DFT results

| formula | functional | remark | σ over sites of the H insertion energy per atom, from H<sub>2</sub> gas into the vacancy, empty charge state 0, filled charge state 0, E<sub>F</sub> = CBM [eV] | σ over sites of the H insertion energy per atom, from H<sub>2</sub> gas into the vacancy, empty charge state +2, filled charge state 0, E<sub>F</sub> = CBM [eV] |
|---|---|---|---|---|
| an O vacancy holding two H in amorphous InGaZnO4 | HISS | a learned potential made the glass; not checked against measurements | 0.19 | 0.24 |